{"compound": "tetragonal zinc beryllium sulfide ZnBeS2", "space_group": "P41212", "method": "r2SCAN+rVV10", "shear modulus μ [GPa]": 29, "elastic modulus (E) [GPa]": 79}
{"compound": "Ti3C2Sb", "space_group": "P63/mmc", "method": "DFT-r2SCAN", "shear modulus μ [GPa]": 96, "elastic modulus (E) [GPa]": 242}
{"compound": "hexagonal Zr6SiSb2", "space_group": "P-62m", "method": "DFT-r2SCAN", "shear modulus μ [GPa]": 66, "elastic modulus (E) [GPa]": 167}
{"compound": "CsAuTlIn3", "space_group": "P4/nmm", "method": "r2SCAN+rVV10", "shear modulus μ [GPa]": 10, "elastic modulus (E) [GPa]": 27}
{"compound": "orthorhombic strontium manganese oxide SrMn2O8", "space_group": "Fddd", "method": "r2SCAN+U", "shear modulus μ [GPa]": 15, "elastic modulus (E) [GPa]": 41}
{"compound": "Zr3AlC2 MAX phase", "space_group": "P63/mmc", "method": "DFT-r2SCAN", "shear modulus μ [GPa]": 113, "elastic modulus (E) [GPa]": 271}
{"compound": "triclinic strontium cadmium tin oxide Sr4CdSn11O16", "space_group": "P1", "method": "DFT-r2SCAN", "shear modulus μ [GPa]": 20, "elastic modulus (E) [GPa]": 51}
{"compound": "orthorhombic palladium copper antimonide Pd8CuSb2", "space_group": "Immm", "method": "DFT-r2SCAN", "shear modulus μ [GPa]": 43, "elastic modulus (E) [GPa]": 119}
{"compound": "monoclinic tungsten molybdenum oxide WMoO6", "space_group": "P21", "method": "r2SCAN+U", "shear modulus μ [GPa]": 45, "elastic modulus (E) [GPa]": 101}
{"compound": "orthorhombic aluminum tantalum molybdenum oxide AlTaMoO6", "space_group": "Cmmm", "method": "r2SCAN+rVV10", "shear modulus μ [GPa]": 126, "elastic modulus (E) [GPa]": 325}
{"compound": "hexagonal titanium platinum carbide Ti3PtC2", "space_group": "P63/mmc", "method": "DFT-PBEsol", "shear modulus μ [GPa]": 101, "elastic modulus (E) [GPa]": 264}
{"compound": "tetragonal CsPt3Ga4 intermetallic", "space_group": "P4/mmm", "method": "DFT-r2SCAN", "shear modulus μ [GPa]": 13.5, "elastic modulus (E) [GPa]": 36}
{"compound": "MgCoGa2", "space_group": "Pnma", "method": "DFT-r2SCAN", "shear modulus μ [GPa]": 56, "elastic modulus (E) [GPa]": 142}
{"compound": "Ge9O17", "space_group": "P21", "method": "DFT-r2SCAN", "shear modulus μ [GPa]": 121, "elastic modulus (E) [GPa]": 300}
{"compound": "tetragonal Mg3Co4ZnSnGe3", "space_group": "P4/nmm", "method": "DFT-r2SCAN", "shear modulus μ [GPa]": 52, "elastic modulus (E) [GPa]": 132}
{"compound": "wurtz-stannite Li2CdGeO4", "method": "DFT-r2SCAN", "shear modulus μ [GPa]": 37, "elastic modulus (E) [GPa]": 97}
{"compound": "tetragonal La3RuSbSiO2Br", "space_group": "P4/nmm", "method": "DFT-r2SCAN", "shear modulus μ [GPa]": 30, "elastic modulus (E) [GPa]": 79}
{"compound": "monoclinic Li2HgSiO4", "space_group": "Pc", "method": "DFT-r2SCAN", "shear modulus μ [GPa]": 34, "elastic modulus (E) [GPa]": 89}
{"compound": "orthorhombic Ba3NTe", "space_group": "Cmcm", "method": "DFT-r2SCAN", "shear modulus μ [GPa]": 11, "elastic modulus (E) [GPa]": 27}
{"compound": "Mn2GaC MAX phase", "method": "DFT-r2SCAN", "shear modulus μ [GPa]": 97, "elastic modulus (E) [GPa]": 243}
{"compound": "trigonal lithium bismuth sulfide LiBi4S7", "space_group": "P-3m1", "method": "r2SCAN+rVV10", "shear modulus μ [GPa]": 18, "elastic modulus (E) [GPa]": 47}
{"compound": "AlZr3GeSiSe3", "space_group": "Pmn21", "method": "DFT-r2SCAN", "shear modulus μ [GPa]": 76, "elastic modulus (E) [GPa]": 186}
{"compound": "Ba3Sr2Sc4NbO13", "space_group": "P-1", "method": "DFT-r2SCAN", "shear modulus μ [GPa]": 64, "elastic modulus (E) [GPa]": 163}
{"compound": "GaRh3O6", "space_group": "R-3", "method": "DFT-r2SCAN", "shear modulus μ [GPa]": 105, "elastic modulus (E) [GPa]": 275}
{"compound": "orthorhombic potassium sodium aluminum arsenide K2NaAlAs2", "space_group": "Ibam", "method": "r2SCAN+rVV10", "shear modulus μ [GPa]": 17, "elastic modulus (E) [GPa]": 42}
{"compound": "monoclinic Cs4Li4Cu2Ga2Se5S3", "space_group": "C2", "method": "DFT-r2SCAN", "shear modulus μ [GPa]": 18, "elastic modulus (E) [GPa]": 44}
{"compound": "orthorhombic niobium rhodium telluride Nb4Rh17Te4", "space_group": "Amm2", "method": "DFT-r2SCAN", "shear modulus μ [GPa]": 69, "elastic modulus (E) [GPa]": 178}
{"compound": "La4GaTe3", "space_group": "P2/c", "method": "r2SCAN+rVV10", "shear modulus μ [GPa]": 30, "elastic modulus (E) [GPa]": 75}
{"compound": "Zr2TaAlC2", "space_group": "P63/mmc", "method": "DFT-r2SCAN", "shear modulus μ [GPa]": 119, "elastic modulus (E) [GPa]": 289}
{"compound": "monoclinic K3Na2Au3Hf4O12", "space_group": "C2/m", "method": "DFT-r2SCAN", "shear modulus μ [GPa]": 42, "elastic modulus (E) [GPa]": 109}
{"compound": "orthorhombic Ti3Ga2Sn intermetallic", "space_group": "Immm", "method": "DFT-r2SCAN", "shear modulus μ [GPa]": 66, "elastic modulus (E) [GPa]": 167}
{"compound": "CsNa2Lu7O12", "space_group": "C2/m", "method": "DFT-r2SCAN", "shear modulus μ [GPa]": 25, "elastic modulus (E) [GPa]": 66}